Simulation summary

With RPBE//r2SCAN+rVV10, we obtain for the etch step (*N)2(*NH)SiF + HCl(g) → (*N)(*NH)SiClF + *NH (HCl breaking the Si-N back bond (to *N)) on β-Si3N4(0001) terminated with 6.0 NH2/nm² and 6.0 NH/nm² (simulation cell with a 1.50 nm² cross-section parallel to the surface) (remark: r2SCAN+rVV10 missed its lab check on barriers; a higher saddle may lie on the way; the saddle covers only a later part of the step; the saddle covers only part of the step) a reverse reaction barrier of 0.20 eV.

With RPBE, we obtain for a Si dangling bond (backed by three Si, a centre of the Pb family) near the interface of SiO2 on Si0.75Ge0.25(110) strained to Si (0.7 Å into the Si0.75Ge0.25 from interface 2, total charge 0, reaction: Si-H → H in one of that atom's back bonds) (remark: one path at one site in one model; the end is hardly a minimum; the same calculation in HSE06 missed its lab check) an E_a,rev of 0.00 eV and a ΔE = E_final − E_initial of 1.85 eV.

With r2SCAN+rVV10, we obtain for the etch step *TaCl2 + *Cl → TaCl3(g) (the Ta is an adatom, and takes Cl from the terrace) on Ta(110) with 0.8 Cl/nm² on the terrace (simulation cell with a 1.23 nm² cross-section parallel to the surface) (remark: not checked against measurements; a higher saddle may lie on the way; a structure isn't fully relaxed; its electronic state is in doubt; the saddle may be that of another motion) a backward barrier from the adsorbed product state of 0.21 eV.

Calculations on a gallium dangling bond back-bonded to three nitrogen atoms near the interface of SiO2 on polar Al0.25Ga0.75N faces (0.6 Å into the Al0.25Ga0.75N from interface 1, the metal face, (0001), of Al0.25Ga0.75N against SiO2, total charge 0, reaction: among the atoms of Ga• + HF, a step that breaks F-H and forms Al-F and O-H) with r2SCAN (remark: one path at one site in one model; a more direct path may be much lower; an end point may not be fully relaxed; a doubtful saddle; no saddle lies above both ends; more than one step, with one saddle converged; the path dips below its end; not checked against measurements) yield an E_a,rev of 1.08 eV.

Calculations on a Si dangling bond (backed by two Si and one O) near the interface of HfO2 on Si(001) (0.4 Å into the Si from interface 1, the upper (001) face of Si against HfO2, total charge 0, reaction: Si-H + NH3 → Si-NH2 + H2) with r2SCAN (remark: one path at one site in one model; the products have a lower arrangement; not checked against measurements) yield an E_a,rev of 1.53 eV and a ΔE = E_final − E_initial of -0.06 eV.

Calculations on the reaction O-H* + SiH3(NiPr2) → O-SiH3* + HNiPr2 (first ligand exchange) on hydroxylated rutile SnO2(110) at terminal and bridging OH coverages of 4.7 and 4.7 per nm² (cell cross-section 1.29 nm² parallel to the surface) with r2SCAN+rVV10 (remark: this method missed its lab check on barriers; a higher saddle may lie on the way; a lower path may exist; other bonds change too; sensitive to the slab's thickness; the by-product is still bonded) yield a backward barrier from the adsorbed products of 0.18 eV.

Calculations on the etch step *ReBr3 + *Br → ReBr4(g) (the Re is an adatom, and takes Br from the terrace) on Re(0001) with 3.8 Br/nm² on the terrace (simulation cell with a 1.05 nm² cross-section parallel to the surface) with rev-vdW-DF2//r2SCAN+rVV10 (remark: not checked against measurements; a structure isn't fully relaxed; other bonds change too; the saddle covers only part of the step) yield a barrier for the reverse step, starting from an intermediate of 0.86 eV.

Calculations on the reaction GeH3SiH3(g) + H* → GeH3* + SiH4(g) (exchange with a surface group; the two bonds swap partners) at a surface Sn atom next to Ge on H-covered Ge(001)-2×1 (cell cross-section 2.56 nm² parallel to the surface) with ωB97M-V//r2SCAN+rVV10 with a CCSD(T) cluster correction (remark: not checked against measurements; the path's product lies well above the lowest) yield a backward barrier from the adsorbed products of 1.14 eV.

Calculations on the reaction Ti(OiPr)4 → Ti(OiPr)3* + OiPr* (dissociative adsorption) on bare (-111) surface of monoclinic ZrO2 (calculated in a cell of 1.33 square nanometers) with HSE06-D3(BJ)//r2SCAN+rVV10 (remark: r2SCAN+rVV10 missed its lab check on barriers; a higher saddle may lie on the way; the saddle covers only a later part of the step; the saddle covers only part of the step) yield an E_a,rev of 0.47 eV.

Calculations on the reaction NH3(g) + CH3* → NH2* + CH4(g) (exchange with a surface group; the molecule's H atom bonds to the surface group's C atom, and the rest of the molecule stays on the surface) at a surface Ga atom on otherwise bare Al0.5Ga0.5N(10-10) (H adsorbed on a neighbouring N atom, 1.27 nm² slab cell) with rev-vdW-DF2//r2SCAN+rVV10 (remark: not checked against measurements; a higher saddle may lie on the way; one random arrangement of the alloy; the barrier may be largely the molecule's release from another site; the saddle covers only a later part of the step; the saddle covers only part of the step) yield a backward barrier from the adsorbed products of 0.58 eV.

With RPBE//r2SCAN+rVV10, we obtain for the ligand transfer Cl* + H(Me2amd) → Me2amd* + HCl (Me2amd = N,N'-dimethylacetamidinate), which hands Me2amd to a top Cu atom (originally bonded to 3 Cl) on CuCl(110) (1.60 nm² cell) (remark: r2SCAN+rVV10 missed its lab check on barriers; a higher saddle may lie on the way; the whole slab distorted, so it may not be the real surface) a backward barrier from the adsorbed product state of 0.43 eV.

Calculations on the reaction WF6 → WF5* + F* (dissociative adsorption) on unpassivated Au(111) surface (cell cross-section 1.16 nm² parallel to the surface) with RPBE//r2SCAN+rVV10 (remark: r2SCAN+rVV10 missed its lab check on barriers; a structure isn't fully relaxed) yield an E_a,rev of 0.10 eV.